Calculated properties

Formula, System, Method, Remark, Result
the reaction Ru(PhEt)(chd)* + O* → Ru(chd)* + cyclo[C(CH2CH3)(O)CHCHCHCHCH]* on Ru(0001), "PhEt: ethylbenzene, chd: 1,3-cyclohexadiene", harmonic transition-state theory on rev-vdW-DF2, "this method missed its lab check on barriers; the path may rise further; only an estimate, as no saddle converged", "log10 of the site-normalized forward rate constant in s⁻¹ at unit coverages, 200 °C -9.2; log10 of the site-normalized forward rate constant in s⁻¹ at unit coverages, 300 °C -5.2; log10 of the site-normalized forward rate constant in s⁻¹ at unit coverages, 400 °C -2.4; log10(k_rev/s⁻¹) at 300 °C, per site at unit coverages -14.2"
the reaction CF2O* → CFO* + F* on W(110), -, harmonic transition-state theory on optB88-vdW//rev-vdW-DF2, the same calculation in rev-vdW-DF2 missed its lab check on barriers; the saddle is mainly another motion than the bond's breaking, "log10(k_f/s⁻¹) at 200 °C 10.0; log10(k_f/s⁻¹) at 300 °C 10.4; log10(k_f/s⁻¹) at 400 °C 10.6; log10(k_rev/s⁻¹) at 300 °C, per site at unit coverages -6.7; common logarithm of the reaction probability per molecule striking the surface from the gas at 300 °C 0.0"
the reaction CH3N* → CH2N* + H* on Si-terminated NiSi2(111), -, harmonic transition-state theory on optB88-vdW//rev-vdW-DF2, the same calculation in rev-vdW-DF2 missed its lab check on barriers, "log10(k_f/s⁻¹) at 200 °C 8.2; log10(k_f/s⁻¹) at 300 °C 9.0; log10(k_f/s⁻¹) at 400 °C 9.7; log10(k_rev/s⁻¹) at 300 °C, per site at unit coverages 7.0"
BH3* + Cl* → BH2* + HCl* on Rh(111), -, harmonic transition-state theory on RPBE//rev-vdW-DF2, "probably too high; only an estimate, as no saddle converged", "log10 of the site-normalized forward rate constant in s⁻¹ at unit coverages, 200 °C 2.5; log10 of the site-normalized forward rate constant in s⁻¹ at unit coverages, 300 °C 4.8; log10 of the site-normalized forward rate constant in s⁻¹ at unit coverages, 400 °C 6.5; log10(k_rev/s⁻¹) at 300 °C, per site at unit coverages 11.9"